We ran optB86b-vdW on ZnFeSb (P4/nmm) (remark: doubtful: it includes the strain energy of another functional's geometry) and found that its E$_{f}$ is 0.00 eV/atom.